Calculated properties

According to PBE0-D3(BJ) on r2SCAN+rVV10 geometries, the reaction Si-O + H2S → Si-SH + H-O of one molecule with one Si-O bond in fluorosilicate glass (SiOF) with 7 atomic percent fluorine (model composition Si₃₆F₈O₆₈) (one site chosen for a low-lying TS, d(Si–O) = 1.63 Å, ∠Si–O–Si = 132°, 4 O on the attacked Si, 2 Si on the leaving O) (remark: barely checked against measurements; the glass is a bond-switching model; probably about 0.2 eV too low, to judge by coupled cluster on molecules; the highest of 2 saddles) has an E_TS (vs. free gas + empty glass) of 1.25 eV and an activation energy relative to the molecule's lowest-energy state next to the bond of 1.72 eV.